At the r2SCAN shifted to the HSE06 gap level, triclinic RbCl₂F₇ in P-1 shows an optical absorption edge at 10 μm⁻¹ (direct transitions only) of 5.81 eV.
According to r2SCAN with spin–orbit coupling, holes in Hg4CdS5 in P3m1 (remark: The undoped crystal's own electrons and holes change the coefficient by 10 μV/K or more up to 10¹⁹ per cm³ at 300 K, up to 10²⁰ at 600 K and up to 10²⁰ at 900 K, and the second set's often at heavier doping and lower temperature too. Those values, of which some even have their sign reversed, hang on the gap, and on giving electrons and holes the same relaxation time. r2SCAN usually makes a gap too narrow) has a maximum PF/τ at 300 K with a Seebeck coefficient of at least 100 μV/K in magnitude of 3.6 ×10¹⁰ W/(m K² s) and a maximum PF/τ at 600 K with a Seebeck coefficient of at least 100 μV/K in magnitude of 15 ×10¹⁰ W/(m K² s).
According to DFT-HSE06, P_Ge–Al_Ge in hexagonal GeO₂ (remark: shallow levels aren't counted) has a highest charge state in which the defect is stable of 1 e and a minimum stable charge of 0 e.
At the r2SCAN with spin–orbit coupling level, monoclinic Co₂Pd₅Pt₅ in C2/m shows an orbital magnetic moment of cobalt with spins along [1 0 0.45] of 0.064 μB.
At the r2SCAN with spin–orbit coupling level, KCuS in Pnma shows an intrinsic thermopower at 900 K with a scattering rate proportional to the density of states of -936 uV/K.
According to r2SCAN with HSE06 band edges, the W_Sb defect in monoclinic K₃Cd₂SbO₆ in C2/m (in the growth limit that most favours this defect) (remark: further charges may be stable) has a midgap formation energy of 0.28 eV.
At the DFT-r2SCAN level, Ho3Ir in Pnma shows a zz component of the Ir electric-field-gradient tensor in its principal axis system of 19.8 ×10²¹ V/m², a η of the EFG at Ir of 0.19, an Ir quadrupolar coupling magnitude of 390 MHz and a frequency of the uppermost Ir NQR line of 196 MHz.
At the DFT-r2SCAN level, the 193Ir Mössbauer parameters of tetragonal LaIrPdSb₂ in P4/nmm shows a quadrupole splitting ΔE_Q of Ir of -1.38 mm/s, a zz component of the Ir electric-field-gradient tensor in its principal axis system of -8.96 ×10²¹ V/m² and a η of the EFG at Ir of 0.00.